Calculated properties

Compound, Space group, System, Method, Remark, Result
ZrMoSe₄, Cm, -, PBE+D3(BJ), -, density of electronic states g(E) within roughly 0.2 eV on either side of the Fermi level 0.570 states/eV per atom
3R-MoTe₂, R3m, "sheet, 2 ML", DFT-LDA, -, cleavage energy 0.22 J m-2
RbO, Immm, -, DFT (PBEsol), -, average volume per atom 21.7 Å³/atom
KBiS₂(112̄0), R3̄m, 10.4-Å-thick slab, r2SCAN+SOC, doubtful: it includes the strain energy of another functional's geometry, surface energy γ 0.45 J m-2
HfNbS4, -, "neutral Nb-on-Hf antisite in a sheet, under +1% of biaxial strain in its plane, 36-atom cell", DFT (PBEsol), -, calculated HOMO-LUMO gap 0.000 eV
ordered SnS₁.₅Te₀.₅, P3m1, -, optB88-vdW, -, density of electronic states g(E) within roughly 0.4 eV on either side of the Fermi level 0.286 states/eV per atom
ordered Mg₀.₅Zn₀.₁₂₅Cd₀.₃₇₅Te, R3m, -, DFT (PBEsol), -, D_calc 4.791 g/cc; mean nearest-neighbour (NN) spacing 2.742 Å; unit-cell edge length a 9.071 Å; unit-cell parameter c 22.19 Å; average distance between Cd and its 4 nearest neighbours 2.808 Å; average distance between Zn and its 4 nearest neighbours 2.669 Å
LuNbO₄, P2/c, "neutral Va_Lu, relative to the pure elements, supercell of 24 atoms", r2SCAN meta-GGA, -, ΔEf 15.18 eV
MnCoB₄(110), Pmm2, 4.7-Å-thick slab, DFT-LDA, doubtful: it includes the strain energy of another functional's geometry, surface energy γ 3.10 J m-2
Zr5AlSn3, P63/mcm, -, MS2, -, density of electronic states g(E) within roughly 0.4 eV on either side of the Fermi level 0.615 states/eV per atom
MoSeTe, Cm, "sheet, 2 ML", PBE+D3(BJ), -, calculated band gap 0.69 eV
WMoTe4, Pmma, -, r2SCAN meta-GGA, doubtful, hole conductivity effective mass (directional harmonic mean) 0.597 m_e
PbCdTe2, R-3m, "(10-10) surface, 6.5 Å film", DFT (PBEsol), -, calculated band gap 0.54 eV
HfSe, -, "(11-20) film, ~9 Å thick", r2SCAN+SOC, -, density of electronic states g(E) within roughly 0.2 eV on either side of the Fermi level 0.499 states/eV per atom
NiFe(110), P4mm, 5.3-Å-thick slab, DFT (PBE), -, density of electronic states g(E) within roughly 0.2 eV on either side of the Fermi level 1.171 states/eV per atom; electron spin polarization in an energy window around EF -63.43 %; highest spin moment of any atom 3.003 Bohr magnetons
ordered RuSbTe₀.₅S₀.₅(001), P2₁, 18.0-Å-thick slab, PET-OMat-S (machine-learned potential), -, surface energy γ 1.37 J m-2